Simulation summary

Compound & System & Theory & Remark & Closest Al–Al distance across the vacancy at charge +1 [Å] & Largest Hirshfeld-projected spin on any one atom, an Ga atom, charge state +1 [μ_B] \\
\hline
O-vacancy defect near the interface between Al2O3 and Al0.25Ga0.75N(0001) & 0.8 Å into the amorphous Al2O3 from interface 1, the Ga face, (0001), of Al0.25Ga0.75N against Al2O3, at a site bonded to 2 Al + 1 Ga & HSE06 hybrid DFT & one site in one model & 3.09 & 0.40 \\